Q: What does PBEsol ΔSCF on r2SCAN geometries give for the (V_In–V_P) defect complex in zinc-blende InP (charge 0, atom: P with 4 In at 2.52 to 2.61 Å, 4.2 Å from the defect) (remark: such values missed their lab check, which had only other elements; one k-point can split like atoms by about 0.3 eV)?
A: The change in phosphorus 2p binding energy from its perfect-crystal value is 0.28 eV.

Q: What does HSE06 ΔSCF on r2SCAN geometries give for the (P_Si–V_Si) defect complex in 4H-SiC (4H polytype, charge -3, on the Si site with 4 C at 1.88 to 1.89 Å and the Si site with 4 C at 1.89 to 1.90 Å, atom: P with 4 C at 1.69 to 1.85 Å, part of the defect) (remark: such values missed their lab check, which had only other elements)?
A: The ΔEB(P 2p) relative to P_Si (q = +1) is -2.00 eV.